compound  symmetry  case  method  result  observed
YZn3GaBi4 intermetallic  P-3, #147  -  r2SCAN+rVV10  mass density 8.54 g/cc; decomposition energy ΔE_d (compound minus competing phases) 58 meV per atom; cohesive energy E_c 2.74 eV atom⁻¹; DOS at the Fermi level 0.19 per eV per atom  -
CuCoO2 (copper cobalt oxide)  I213, #199  -  r2SCAN+U  mass density 3.93 g/cc; decomposition energy ΔE_d (compound minus competing phases) 366 meV per atom  -
CrVTe4 (chromium vanadium telluride)  Pnma, #62  -  r2SCAN+rVV10  mass density 6.55 g/cc; decomposition energy ΔE_d (compound minus competing phases) 17 meV per atom; cohesive energy E_c 3.56 eV atom⁻¹  -
CaCuZnMnSe4  P4/nmm  -  r2SCAN  mass density 5.06 g/cc; decomposition energy ΔE_d (compound minus competing phases) 200 meV per atom; cohesive energy E_c 3.48 eV atom⁻¹; DOS at the Fermi level 0.19 per eV per atom  -
GeSe5V2  P-1, #2  -  r2SCAN+rVV10  mass density 5.45 g/cc; decomposition energy ΔE_d (compound minus competing phases) 88 meV per atom; cohesive energy E_c 4.09 eV atom⁻¹; DOS at the Fermi level 0.25 per eV per atom  -
Mn4H3  P-42m  -  r2SCAN  mass density 5.46 g/cc; decomposition energy ΔE_d (compound minus competing phases) 5 meV per atom; cohesive energy E_c 2.89 eV atom⁻¹; DOS at the Fermi level 0.22 per eV per atom  -
AsCoNdO  P4/nmm, #129  -  r2SCAN  mass density 7.37 g/cc; decomposition energy ΔE_d (compound minus competing phases) -36 meV per atom; DOS at the Fermi level 0.23 per eV per atom  -
MoNi3As3 (molybdenum nickel arsenide)  C2/m, #12  -  r2SCAN+rVV10  mass density 8.48 g/cc; decomposition energy ΔE_d (compound minus competing phases) 59 meV per atom; cohesive energy E_c 4.54 eV atom⁻¹; DOS at the Fermi level 0.50 per eV per atom  -
TlIn3Al4Se8 (thallium indium aluminum selenide)  P-1, #2  -  r2SCAN+rVV10  mass density 5.25 g/cc; decomposition energy ΔE_d (compound minus competing phases) 16 meV per atom; cohesive energy E_c 3.76 eV atom⁻¹; DOS at the Fermi level 0.07 per eV per atom  -
La2CdIn intermetallic  Fm-3m, #225  -  r2SCAN  mass density 6.79 g/cc; decomposition energy ΔE_d (compound minus competing phases) -5 meV per atom; cohesive energy E_c 3.36 eV atom⁻¹; DOS at the Fermi level 0.56 per eV per atom  -
iron(III) oxyhydroxide (FeO(OH))  R3m, #160  -  r2SCAN+U+rVV10  mass density 3.98 g/cc; decomposition energy ΔE_d (compound minus competing phases) 57 meV per atom  FeO(OH) (goethite, Pnma): density 4.28 g/cm³ (natural mineral, given as specific gravity)
BCu5O3Se  R32, #155  -  r2SCAN+rVV10  mass density 6.17 g/cc; decomposition energy ΔE_d (compound minus competing phases) 271 meV per atom; cohesive energy E_c 4.50 eV atom⁻¹; DOS at the Fermi level 0.49 per eV per atom  -
Cr2Co4P3  Pnma  -  r2SCAN  mass density 7.11 g/cc; decomposition energy ΔE_d (compound minus competing phases) 13 meV per atom; cohesive energy E_c 4.52 eV atom⁻¹; DOS at the Fermi level 0.28 per eV per atom  -
Ba3Mg4Hg2Bi6  C2/m  -  r2SCAN  mass density 6.93 g/cc; decomposition energy ΔE_d (compound minus competing phases) 40 meV per atom; cohesive energy E_c 2.50 eV atom⁻¹; DOS at the Fermi level 0.02 per eV per atom  -
MnFe11B6  Fmm2  -  r2SCAN  mass density 7.34 g/cc; decomposition energy ΔE_d (compound minus competing phases) 12 meV per atom; cohesive energy E_c 5.34 eV atom⁻¹; DOS at the Fermi level 0.44 per eV per atom  -
Li2MnScCrO5  Cc  -  r2SCAN  mass density 4.08 g/cc; decomposition energy ΔE_d (compound minus competing phases) 56 meV per atom; cohesive energy E_c 5.41 eV atom⁻¹  -
Bi2Te3-type indium sesquitelluride  R-3m, #166  treated as non-magnetic  r2SCAN+rVV10  mass density 6.57 g/cc; cohesive energy E_c 2.93 eV atom⁻¹; DOS at the Fermi level 0.218 per eV per atom  In2Te3 (F-43m): cohesive energy 2.72 eV per atom (heats of formation); In2Te3 (sphalerite, F-43m): density 5.8 g/cm³ (high-temperature form)
AlNbN2 (aluminum niobium nitride)  P63/mmc, #194  -  r2SCAN  mass density 6.50 g/cc; decomposition energy ΔE_d (compound minus competing phases) 89 meV per atom; cohesive energy E_c 6.30 eV atom⁻¹  -
O7Ru2S  P-1, #2  -  r2SCAN+rVV10  mass density 5.03 g/cc; cohesive energy E_c 4.84 eV atom⁻¹  -
B11Si10  P-1, #2  treated as non-magnetic  r2SCAN  mass density 2.37 g/cc; cohesive energy E_c 5.37 eV atom⁻¹; DOS at the Fermi level 0.048 per eV per atom  -
In5AsP4  P21  -  r2SCAN+rVV10  mass density 4.94 g/cc; decomposition energy ΔE_d (compound minus competing phases) 6 meV per atom; cohesive energy E_c 3.40 eV atom⁻¹  -
Ir2MnSn  P4/mmm  -  r2SCAN  mass density 14.97 g/cc; decomposition energy ΔE_d (compound minus competing phases) 63 meV per atom; cohesive energy E_c 5.48 eV atom⁻¹; DOS at the Fermi level 0.33 per eV per atom  -
V3In2Sn5 intermetallic  C2/m, #12  -  r2SCAN  mass density 6.75 g/cc; decomposition energy ΔE_d (compound minus competing phases) 69 meV per atom; cohesive energy E_c 3.53 eV atom⁻¹; DOS at the Fermi level 0.46 per eV per atom  -
NiSnTe3 (nickel tin telluride)  C2/m, #12  -  r2SCAN+rVV10  mass density 6.94 g/cc; decomposition energy ΔE_d (compound minus competing phases) 21 meV per atom; cohesive energy E_c 3.42 eV atom⁻¹; DOS at the Fermi level 0.40 per eV per atom  -